First-principles data

formula, space group, case, theory, remark, result
RuIn₃, -, "(100) slab, ca. 7 Å thick, outermost indium exchanged for lead", PBEsol, -, density of states within about 0.2 eV of the Fermi level 0.816 states/eV per atom
NbPt3Al2, P4/mmm, "(101) surface, 10.9 Å film", r2SCAN, -, density of states within about 0.2 eV of the Fermi level 0.408 states/eV per atom
Ti₂Al(101̄0) slab, "P6̄2m, hexagonal", slab thickness = 4.3 Å, LDA, -, density of states within about 0.2 eV of the Fermi level 1.016 states/eV per atom
W₅Mo₃(110) slab, "P4/mmm, tetragonal", slab thickness = 6.7 Å, HSE06, doubtful, density of states within about 0.2 eV of the Fermi level 0.613 states/eV per atom
Mo₂Ge₃(100) slab, "C2/m, monoclinic", slab thickness = 11.1 Å, BEEF-vdW, -, density of states within about 0.2 eV of the Fermi level 0.567 states/eV per atom
Y₈ZnAl₂(010) slab, "C2/m, monoclinic", slab thickness = 7.6 Å, r2SCAN, -, density of states within about 0.2 eV of the Fermi level 1.185 states/eV per atom
Ba₃Ag₅, -, "(110) slab, ca. 9 Å thick, outermost barium exchanged for calcium", HSE06, -, density of states within about 0.2 eV of the Fermi level 0.414 states/eV per atom
V₃CrMn, "Cmcm, orthorhombic", -, HSE06, -, density of states within about 0.2 eV of the Fermi level 0.484 states/eV per atom
Sc₂NiGa, -, "(110) slab, roughly 9 angstroms thick, using the ordered phase's crystallographic axes, outermost nickel atoms replaced by palladium", v2-sregTM, -, density of states within about 0.2 eV of the Fermi level 0.753 states/eV per atom
BaCuTeO₆(112̄0) slab, "P312, trigonal", slab thickness = 7.7 Å, r2SCAN, -, density of states within about 0.2 eV of the Fermi level 0.610 states/eV per atom
Sc₂SnN, "P6₃/mmc, hexagonal", -, r2SCAN, -, density of states within about 0.2 eV of the Fermi level 0.302 states/eV per atom
CaIr2Zn4, I4/mmm, -, PBEsol, -, density of states within about 0.2 eV of the Fermi level 0.526 states/eV per atom; shear modulus (Hill average) 54.10 GPa; Young's modulus (Hill average) 144.3 GPa; elastic constant C11 196.4 GPa; elastic constant C12 137.5 GPa; elastic constant C13 92.21 GPa
LaPtAl(001) slab, "Pnma, orthorhombic", slab thickness = 11.7 Å, r2SCAN, -, density of states within about 0.2 eV of the Fermi level 0.708 states/eV per atom
TiNb₄Mo₅(110) slab, "P4/mmm, tetragonal", slab thickness = 9.0 Å, HSEsol, -, density of states within about 0.2 eV of the Fermi level 0.772 states/eV per atom
LaAu₂Ag₂, "I4/mmm, tetragonal", -, OFR2, -, density of states within about 0.2 eV of the Fermi level 0.419 states/eV per atom
Mn₂Fe₃Al₄(101̄0) slab, "P3̄m1, trigonal", slab thickness = 7.1 Å, PBEsol, -, density of states within about 0.2 eV of the Fermi level 0.844 states/eV per atom; spin polarisation near the Fermi level -29.58 %; largest spin moment on one atom 3.533 μB
Hf₃CuC(110) slab, "Cmcm, orthorhombic", slab thickness = 9.5 Å, PBEsol, -, density of states within about 0.2 eV of the Fermi level 0.751 states/eV per atom
V₂Ru, "P3̄m1, trigonal", -, PBEsol, -, density of states within about 0.2 eV of the Fermi level 0.743 states/eV per atom; mean Fermi velocity 4.318 10⁵ m/s; shear modulus (Hill average) 121.0 GPa; Young's modulus (Hill average) 313.3 GPa; elastic constant C11 419.0 GPa; elastic constant C12 195.3 GPa
CaAu₃Sn₃(010) slab, "P2₁/m, monoclinic", slab thickness = 7.0 Å, HSE06, -, density of states within about 0.2 eV of the Fermi level 0.235 states/eV per atom
TiNb₅Mo₆(001) slab, "Immm, orthorhombic", slab thickness = 6.8 Å, r2SCAN, -, density of states within about 0.2 eV of the Fermi level 1.123 states/eV per atom
HfMoSn₂Se₈, "C2/m, monoclinic", "2D sheet, 2L", rVV10, "not the ground state; doubtful: the cells may differ in a second way, such as a distortion that only some of them made, so their differences needn't come from the stated change", density of states within about 0.2 eV of the Fermi level 0.401 states/eV per atom; spin polarisation near the Fermi level 13.66 %; largest spin moment on one atom 0.440 μB
MnP-type nickel monosilicide(001) slab, -, slab thickness = 13.8 Å, HSE06, -, density of states within about 0.2 eV of the Fermi level 0.256 states/eV per atom
Ti₆PtTe₂(101̄0) slab, "P6̄2m, hexagonal", slab thickness = 18.7 Å, HISS, -, density of states within about 0.2 eV of the Fermi level 0.482 states/eV per atom
Mg₅Pt₂(001) slab, "C2/c, monoclinic", slab thickness = 11.2 Å, PBEsol, -, density of states within about 0.2 eV of the Fermi level 0.409 states/eV per atom